DFT results

Task: estimate the rev-vdW-DF2//r2SCAN+rVV10 result for the reaction O-Cr(C5H5)* + H2O → O-Cr(OH)* + CpH (co-reactant's ligand exchange; following O-H* + CrCp2 → O-Cr(C5H5)* + CpH; the grafted Cr is bonded to one O and one OH of the surface) on hydroxylated α-cristobalite SiO2(101) with 4.9 single silanols per nm² (periodic surface cell, 1.63 nm²) (remark: not checked against measurements).
Answer: adsorption energy before reaction (negative if bound) -0.82 eV, reaction energy (from the separated reactants to the separated products) 0.66 eV, reaction energy (from the separated reactants to the adsorbed products, before desorption) -0.52 eV and desorption energy of the gaseous product 1.18 eV